AlHCl2 on Al-terminated D0₂₃-ZrAl3(110) by optB88-vdW//rev-vdW-DF2 (remark: the same calculation in rev-vdW-DF2 missed its lab check on binding energies) -> Gibbs adsorption energy within the harmonic approximation at 200 °C and 10 Pa -0.81 eV, Gibbs adsorption energy within the harmonic approximation at 300 °C and 10 Pa -0.55 eV, Gibbs adsorption energy within the harmonic approximation at 400 °C and 10 Pa -0.30 eV